Simulation summary

Fe$_{4}$HfSb (F$\bar{4}$3m, #216) by r2SCAN -> interband ε$_{2}$ at 0.5 eV 35, interband ε$_{2}$ at 0.75 eV 35, interband ε$_{2}$ at 1 eV 50, interband ε$_{2}$ at 1.25 eV 49, interband ε$_{2}$ at 1.5 eV 40, interband ε$_{2}$ at 2 eV 29
AlNi$_{3}$YB (P6/mmm, #191) by r2SCAN -> B 2p electron count per atom (filled states) 2.7, occupied B 2p band center relative to the Fermi level -4.46 eV
Au$_{3}$PtPd$_{4}$ (I4/mmm, #139) by r2SCAN -> Re ε$_{r}$ at 633 nm wavelength -11, imaginary permittivity ε″ at 633 nm 18
Pt$_{7}$Y$_{3}$Si$_{4}$ (C2/m, #12) by r2SCAN -> first-neighbor distance r(Pt–Si) 2.41 Å, first-neighbor distance r(Y–Si) 2.94 Å
SrNaB$_{5}$O$_{9}$ (P2$_{1}$/c, #14) by r2SCAN shifted to the HSE06 gap -> zero-frequency electronic refractive index 1.58, electronic part of the relative permittivity (ε$_{el}$) 2.48, n at 589 nm 1.59, birefringence in the long-wavelength limit 0.045, optical anisotropy Δn (589 nm) 0.046, Abbe coefficient 81
Cu2Ti3O8 (C2/m) by r2SCAN shifted to the HSE06 gap -> zero-frequency electronic refractive index 2.23, electronic part of the relative permittivity (ε$_{el}$) 4.95, n at 589 nm 2.30, birefringence in the long-wavelength limit 0.143, optical anisotropy Δn (589 nm) 0.168, Abbe coefficient 21
Ir$_{4}$VMg$_{3}$ (P4/mmm, #123) by r2SCAN -> Fermi-level DOS projected onto V 3d orbitals (per eV per V atom) 0.51, Fermi-level DOS projected onto Ir 5d orbitals (per eV per Ir atom) 0.23
EuCs$_{2}$At$_{4}$ (I4/mmm, #139) by r2SCAN+rVV10 -> magnitude of e²qQ/h at the Eu site 57.6 MHz, highest Eu NQR frequency 17.3 MHz
U$_{3}$CaRb$_{4}$S$_{12}$ (Im$\bar{3}$m, #229) by r2SCAN+rVV10 -> average electron effective mass 4.40 mₑ
indium sulfide (Fddd, #70) by r2SCAN -> hole effective mass along [100] 0.78 mₑ, hole mass along the b-axis 1.8 mₑ, m$_{h}$* (∥ c) 2.4 mₑ
Sn$_{3}$Zr$_{5}$P (P6$_{3}$/mcm, #193) by r2SCAN -> first-neighbor distance r(Zr–P) 2.61 Å, distance between nearest zirconium atoms 2.98 Å, first-neighbor distance r(Zr–Sn) 3.01 Å
Pu$_{3}$HgTl$_{2}$O$_{12}$ (C2/m, #12) by r2SCAN -> average volume per atom 17 Å³/atom
UCuRbS$_{4}$ (P$\bar{1}$, #2) by r2SCAN -> n-type DOS effective mass 7.3 mₑ, effective density of states at the conduction band edge at 300 K 5e+20 per cm³, CB1–CB2 separation within the CBM spin channel 0.03 eV, ΔE from CBM to opposite-spin CBM 0.01 eV, m$_{h}$* 8.3 mₑ, DOS effective mass m*$_{DOS}$ (holes) 7.9 mₑ
C$_{10}$H$_{14}$CdN$_{4}$O$_{4}$ (P$\bar{1}$, #2) by r2SCAN with spin–orbit coupling -> hole-band spin splitting 0.00 meV, linear spin-splitting coefficient for holes 0.00 eV Å, energy separation of the spin-split conduction bands 0.00 meV, conduction-band spin-splitting constant α 0.00 eV Å
C$_{3}$H$_{9}$Cl$_{3}$GaOP (Cc, #9) by r2SCAN+rVV10 shifted to the HSE06 gap -> n (λ = 589 nm, E at 25° to c) 1.60, refractive index at 589 nm for light polarized at 42° to a 1.63, refractive index along the b axis at 589 nm 1.63
V12Sn3As (Pmmm) by r2SCAN -> largest spin magnetic moment in an atom-centered sphere 1.12 μ_B, energy change from the most favourable altermagnetic order to the most favourable competing order -11 meV per magnetic atom
ThY$_{2}$Rb$_{3}$S$_{6}$ (C2/m, #12) by r2SCAN+rVV10 -> V$_{zz}$(Y) 1.58 ×10²¹ V/m², EFG asymmetry (Y) 0.04, V$_{zz}$(Th) 12.8 ×10²¹ V/m², EFG asymmetry (Th) 0.03, magnitude of e²qQ/h at the Th site 964 MHz, highest Th NQR frequency 289 MHz
Sc12Cu5Bi (Immm) by r2SCAN -> total spin moment (SOC included) 1.07 μB per formula unit
Tl$_{2}$EuNa (Fm$\bar{3}$m, #225) by r2SCAN -> average volume per atom 28 Å³/atom
FeMgRb$_{2}$H$_{6}$ (P$\bar{3}$m1, #164) by r2SCAN -> first-neighbor distance r(Fe–H) 1.64 Å, first-neighbor distance r(Mg–H) 1.99 Å, first-neighbor distance r(Rb–H) 2.88 Å
SnAu$_{2}$MgSr (I$\bar{4}$m2, #119) by r2SCAN -> mean net atomic charge of Sr from Bader analysis 1.45 e, mean net atomic charge of Mg from Bader analysis 1.53 e, mean net atomic charge of Au from Bader analysis -1.47 e, mean net atomic charge of Sn from Bader analysis -0.04 e
Nb$_{3}$HfMg$_{2}$N$_{6}$ (C2/m, #12) by r2SCAN -> density of states at the Fermi energy including spin-orbit interaction 0.28 per eV per atom, cohesive energy with SOC 6.16 eV/atom
ordered Sr$_{0.5}$Ca$_{0.5}$H$_{2}$ (Pnma, #62) by r2SCAN -> energy offset between the first and second valence bands 0.00 eV
BaFe(AsO4)2 (C2/m) by r2SCAN+U -> largest spin magnetic moment in an atom-centered sphere 3.39 μ_B